Simulation summary

compound	space group	system	functional	remark	result
wurtzite aluminum nitride	-	Mgᵢ center, net charge +2 e	DFT (r2SCAN)	-	d_Mg–N (3 nearest N) 2.00 Å; Mg–N bond-stretching force constant (3 nearest N neighbours) 6.3 eV/Å²; Mg–N distance (4th to 6th nearest N atoms) 2.27 Å; Mg–N stretching force constant for the 4th to 6th nearest N atoms -0.5 eV/Å²; d_Mg–Al (3 nearest Al) 2.28 Å; Mg–Al bond-stretching force constant (3 nearest Al neighbours) 10.5 eV/Å²
Ge(111):H	-	reaction SiHCl3(g) + H* → SiHCl2* + HCl(g) (exchange with a surface group; the two bonds swap partners) at a surface Ge atom, in-plane supercell area 1.25 nm²	r2SCAN+rVV10	-	length of the newly formed Si-Ge bond in the product 2.37 Å
the aqueous equilibrium [Ru(C6H5O7)(H2O)3] ⇌ [Ru(C6H5O7)(OH)(H2O)2]⁻ + H⁺	-	ligand, in any protonation state: citrate	PBE0-D3(BJ)/SMD//B3LYP-D4 with 12 explicit outer waters	the same calculation in ωB97M-V/SMD missed its lab check; the method's mean absolute error on like measurements is 2.2 log units	pKa (25 °C) 3.3
wurtzite indium nitride	-	B_N center	DD-RSH-CAM	this method missed its lab check	highest stable defect charge state 2 e; q_min (lowest stable charge state) 0.00 e
decomposition of chemisorbed or physisorbed N(CH₃)₂ to surface-bound CH₃NCH₂ and H on Hf/N-terminated HfN(100)	-	-	r2SCAN+rVV10//rev-vdW-DF2	the same calculation in rev-vdW-DF2 missed its lab check; the program warned about an electronic state; the barrier may be too low, as DFT didn't follow the whole path	intrinsic activation energy of the surface step, from the adsorbed reactant 0.85 eV
amorphous 5:1:3 indium-gallium-zinc oxide	-	O atom (bonded to 3 In and 1 Zn; 3.83 Å from the defect) at interstitial H (charge -1; as H on metal; nearest metals Zn at 1.7 Å, In at 1.8 Å, Zn at 2.6 Å, Zn at 3.1 Å and Ga at 3.2 Å)	LAK on r2SCAN geometries	such values missed their lab check; a learned potential made the glass; usually not the lowest form at this charge	C_Q(¹⁷O) -2.08 MHz
C	Fd-3m	Er on C's site	DD-RSH-CAM	not converged with the cell's size; this method missed its lab check on levels	zero-phonon transition energy for electron capture by the q = 0 defect 3.07 eV; relaxation energy for electron capture in charge state 0 0.38 eV; average phonon energy for electron capture in charge state 0 69 meV; classical energy barrier to non-radiative electron capture by the defect in charge state 0 4.77 eV; luminescence band maximum for radiative capture of an electron by the defect with charge 0 2.69 eV; luminescence band width at room temperature for capture of an electron by the defect with charge 0 0.41 eV
Hf₀.₅Zr₀.₅O₂ (polar orthorhombic, Pca2_1) co-doped with La on 3.12% and Al on 3.12% of cation sites, with charge-compensating vacancies on 1.56% of the O sublattice	-	fully relaxed Hf₁₅Zr₁₅LaAlO₆₃ supercell, one special quasi-random structure	DFT (PBEsol)	not checked against measurements	Hill-averaged bulk modulus 191 GPa; shear modulus (Voigt–Reuss–Hill average) 100 GPa
diamond cubic silicon	-	Beᵢ center, +2 charge state, T_d symmetry	RPBE at r2SCAN's lattice	-	⟨d(Be–Si)⟩ (defect Be, 4 neighbors, 64-site cell, 1 k-point) 2.408 Å
TaBr₅* + AlH₃* → AlH₃Br* + TaBr₄* step on the (110) surface of Al₃Ta with Al termination	-	-	harmonic transition-state theory on r2SCAN+rVV10//rev-vdW-DF2	the same calculation in rev-vdW-DF2 missed its lab check on barriers	log10 k_fwd (s⁻¹ per site, unit coverages) at 200 °C 1.7; log10 k_fwd (s⁻¹ per site, unit coverages) at 300 °C 3.7; log10 k_fwd (s⁻¹ per site, unit coverages) at 400 °C 5.1; common logarithm of the rate constant of the back reaction in s⁻¹ per site, at 300 °C and unit coverages -4.9
unimolecular decomposition of the free IrO₂F₂ cation to F + IrO₂F⁺	-	-	ωB97M-V//ωB97X-D3(BJ)	not checked against measurements	ΔE of dissociation at 0 K 2.13 eV
a-InGaZnO₄ at a low density of 4.75 g/cm³	-	O atom (bonded to 2 In and 2 Ga at 1.86 to 2.19 Å), pristine, quenched model 5	HSE06 on r2SCAN geometries	such values missed their lab check; a learned potential made the glass; the sign means little, as η is near 1	C_Q(¹⁷O) -2.43 MHz
β-Si3N4(0001) with 6.0 Cl and 6.0 NH per nm²	-	etch step (*N)2(*NH)SiCl + H2O(g) → (*N)2(*NH)Si(OH) + HCl(g) (H2O replacing Cl), 1.50 nm² cell	r2SCAN+rVV10	charges from the smooth valence density	q_Bader(reacting Si) at the TS 3.04 e; q_Bader(reacting Cl) at the TS -0.71 e; q_Bader(reacting O) at the TS -1.43 e; q_Bader(reacting H) at the TS 0.68 e
single gas-phase pair of neutral Fe and Os atoms	-	lowest-lying state found, measured from the free-atom dissociation limit	scalar-relativistic r2SCAN	not checked against measurements; lacks spin-orbit coupling, which matters here	interaction energy at a separation of 1.6 Å 2.288 eV; interaction energy at a separation of 1.8 Å -1.185 eV; interaction energy at a separation of 2 Å -2.657 eV
bare NiO(100) surface	-	reaction Ni(acnac)2* + 2 H* (on O) → Ni vacancy holding 2 H + Ni(acnac)2(g) (acnac = 4-iminopent-2-en-2-olate) at a top Ni atom (originally bonded to 5 O), 1.38 nm² slab cell	HSE06-D3(BJ)//r2SCAN+rVV10	not checked against measurements	etch product desorption energy 2.80 eV
EtOH adsorbed on hydroxylated wurtzite ZnO(0001), with 5.6 bridging OH per nm²	-	intact molecule, surface coverage 0.92 nm^-2	HSE06-D3//r2SCAN+rVV10	not checked against measurements; the slab has an unscreened polarization field; at best metastable, as a reacted form is lower in r2SCAN+rVV10; a bond of the surface opens	adsorption energy, defined as E(adsorbate/surface) − E(surface) − E(free adsorbate) -1.25 eV